We ran DFT-r2SCAN on an O atom (bonded to 3 In and 1 Zn; to 4 In and 1 Zn without the defect; 3.03 Å from the defect) at an O vacancy holding one H (charge -1; as H on metal; the missing O was bonded to 1 In and 3 Zn; nearest metals In at 1.6 Å, In at 1.8 Å, Zn at 2.0 Å, Zn at 3.6 Å and In at 3.9 Å) in InGaZnO₄ quenched into the amorphous state at 270 K ps⁻¹ (remark: not checked against measurements; a learned potential made the glass; metals trap two of the electrons, and in HSE06 such forms are almost never as stable as charge +1; includes a lasting rearrangement of the glass; without the cell's charged background, about 0.2 eV higher per unit of positive charge; with the core hole its sign may differ) and found that its ΔE_B(O 1s, initial state) with respect to the pristine-film O average is 0.27 eV and its initial-state chemical shift of the O 1s XPS binding energy from the same atom's defect-free value is 0.07 eV.
We ran DFT-r2SCAN on an O atom (bonded to 3 In and 1 Zn; 3.60 Å from the defect) at an O vacancy (charge +2; the missing O was bonded to 4 In; nearest metals In at 2.4 Å, In at 2.4 Å, In at 2.5 Å, In at 2.7 Å and Zn at 3.0 Å) in amorphous In-Zn oxide (In:Zn = 1:2) (remark: not checked against measurements; a learned potential made the glass; the structure isn't a minimum in HSE06; without the cell's charged background, about 0.2 eV higher per unit of positive charge; with the core hole its sign may differ) and found that its ΔE_B(O 1s, initial state) with respect to the pristine-film O average is 0.12 eV and its initial-state chemical shift of the O 1s XPS binding energy from the same atom's defect-free value is -0.16 eV.
When an O atom (bonded to 4 Zn; 3.43 Å from the defect) at an O vacancy holding one H (charge -1; as H on metal; the missing O was bonded to 4 Zn; nearest metals Zn at 1.8 Å, Zn at 1.9 Å, Zn at 2.1 Å, Zn at 2.7 Å and Zn at 3.1 Å) in amorphous indium zinc oxide with an atomic In:Zn ratio of 1:5 is calculated with DFT-r2SCAN (remark: not checked against measurements; a learned potential made the glass; it may ionize in a larger cell; metals trap two of the electrons, and in HSE06 such forms are almost never as stable as charge +1; without the cell's charged background, about 0.2 eV higher per unit of positive charge; with the core hole its sign may differ), the ΔE_B(O 1s, initial state) with respect to the pristine-film O average is -0.06 eV and the initial-state chemical shift of the O 1s XPS binding energy from the same atom's defect-free value is -0.02 eV.
We ran DFT-r2SCAN on an O atom (bonded to 2 In and 1 Ga; 3.06 Å from the defect) at an O vacancy holding one H (charge -1; as H on metal; the missing O was bonded to 4 In; nearest metals Ga at 1.7 Å, In at 1.7 Å, In at 1.8 Å, In at 3.2 Å and Zn at 3.6 Å) in amorphous In-Ga-Zn oxide (In:Ga:Zn = 4:1:1) (remark: not checked against measurements; a learned potential made the glass; it may ionize in a larger cell; metals trap two of the electrons, and in HSE06 such forms are almost never as stable as charge +1; without the cell's charged background, about 0.2 eV higher per unit of positive charge; with the core hole its sign may differ) and found that its ΔE_B(O 1s, initial state) with respect to the pristine-film O average is -0.26 eV and its initial-state chemical shift of the O 1s XPS binding energy from the same atom's defect-free value is -0.24 eV.